First-principles data

1. (010) AlSr2GeP surface (P21/m), d_slab = 4.2 Å: PET-OMAD-S (machine-learned potential) surface energy 0.55 J/m2
2. (10-10) Al3Pd2Sc3Si surface (P-62m), d_slab = 18.4 Å: DFT-HSE06 work function 3.50 eV
3. Ru3CaBaO10 (Cm): GAM (remark: doubtful: it includes the strain energy of another functional's geometry) formation energy -1.11 eV/atom
4. Co2CuAs2O8 (P-1), Ge_As, on 1 of 8 sublattice sites: DFT-PBEsol substitution energy -0.88 eV
5. SnMgK2Te4 (I-42m): DFT-r2SCAN mean electron effective mass 0.40 m_e
6. Sc3Ge4 (Cmcm), Va_Ge^{0} (next to 3 Ge and 6 Sc), supercell of 42 atoms: DFT-HSE06 density of states within about 0.4 eV of the Fermi level 0.321 states/eV per atom
7. CoY2LaSr (P2/m): DFT-r2SCAN density of states within about 0.4 eV of the Fermi level 1.084 states/eV per atom
8. Co8NbZr3 (R3m), Ta_Zr (next to 12 Co, 1 Nb and 3 Zr), Ta doping level: 16.7%: r2SCAN+rVV10 density of states within about 0.4 eV of the Fermi level 1.237 states/eV per atom
9. BiGa2Ir4Nb4Sb (I-4): DFT-PBEsol formation energy -0.44 eV/atom
10. NiTeS (P3m1), sheet, 1 layer: DFT (LDA) density of states within about 0.2 eV of the Fermi level 0.650 states/eV per atom
11. Al4Pt3Sr2Ge (P-4m2), Zn_Ge, on 1 of 4 sublattice sites: DFT-PBEsol density of states within about 0.4 eV of the Fermi level 0.495 states/eV per atom
12. (100) AgK4Cl5 surface (I4), d_slab = 4.8 Å: DFT-HSE06 calculated band gap 4.27 eV
13. (100) GaCu2Y2 surface (Immm), d_slab = 8.2 Å: DFT (LDA) work function 3.39 eV
14. Co3Ni3Cu (P63/m): DFT-r2SCAN density of states within about 0.4 eV of the Fermi level 0.931 states/eV per atom, spin polarisation near the Fermi level -68.79 %, largest spin moment on one atom 1.996 μB
15. Zr5C4N (C2/m), O_C (site 2 of 2), on 1 of 12 sublattice sites: DFT-r2SCAN density of states within about 0.4 eV of the Fermi level 0.204 states/eV per atom
16. (101) Al4Pd5Ta surface (P4/mmm), d_slab = 11.6 Å: HSE12s density of states within about 0.2 eV of the Fermi level 0.418 states/eV per atom
17. hexagonal MoSi2, Cd_Si, on 1 of 18 sublattice sites: DFT (LDA) calculated gap between filled and empty levels 0.000 eV
18. Ba2MgSn6 (P-3m1), (11-20) surface, 10.4 Å film: r2SCAN+D3(BJ)-ATM work function 3.95 eV
19. Fe3Pt2Ni (C2/m), (100) surface, 6.4 Å film: PET-OMat-S (machine-learned potential) surface energy 1.50 J/m2
20. beta-PbO2 (P42/mnm), Sn_Pb, on 1 of 8 sublattice sites: optB88-vdW substitution energy -2.24 eV
21. Ti2Ni2Ga (P4/mbm), (101) surface, 9.6 Å film: SOGGA (remark: doubtful: it includes the strain energy of another functional's geometry) surface energy 2.35 J/m2
22. GaCa5Ge2 (I4/mcm): DFT-PBEsol (remark: doubtful: the average over energy may be far from the value at the Fermi level itself, and can even change the other way) density of states within about 0.4 eV of the Fermi level 0.648 states/eV per atom
23. Al3MoTi2, (100) thin film, ~8 Å thick, indexed on the ordered crystal's axes, outermost Al replaced by Ge: DFT-PBEsol work function 3.73 eV
24. (100) Cu2CaGeS4 surface (I-42m), d_slab = 14.5 Å: DFT-HSE06 calculated smallest direct gap 2.375 eV
25. CoNi2InSb (P-6m2), (11-20) surface, 8.2 Å film: DFT-HSE06 (remark: doubtful: it includes the strain energy of another functional's geometry) surface energy 0.35 J/m2
26. Lu2SiGeO7 (Cm): DFT-PBEsol volume 13.1 Å³/atom
27. γ-MoC (P-6m2), Sb substituting for Mo, 1 in 18: DFT-r2SCAN density of states within about 0.4 eV of the Fermi level 0.263 states/eV per atom
28. Sn3S4Se2 (C2/m), 2D form, 2L: HSE06@PBE electron affinity 4.99 eV
29. AlCuPt, (110) thin film, t ≈ 8 Å, outermost Cu atoms replaced with Ag: DFT-PBEsol density of states within about 0.2 eV of the Fermi level 0.401 states/eV per atom
30. NbTaCN (P3m1), Va_C^{0} (site 3 of 3), supercell of 48 atoms: DFT-HSE06 density of states within about 0.4 eV of the Fermi level 0.302 states/eV per atom
31. Zn8S3Te5 (Pm), neutral Zn vacancy (site 7 of 8), 32-atom cell, from the pure elements: MACE-MPA-0+D3(BJ) (machine-learned potential) formation energy 2.05 eV
32. Ca2GeS4 (P21), N_S (site 3 of 4), on 1 of 16 sublattice sites: BEEF-vdW (remark: doubtful) calculated widest gap near the Fermi level 1.322 eV